Calculated properties

formula & symmetry & theory & energy separation between spin-up and spin-down conduction band minima [eV] \\
\hline
SrCu3Mn4O12 & Im-3 & r²SCAN+U & 1.45 \\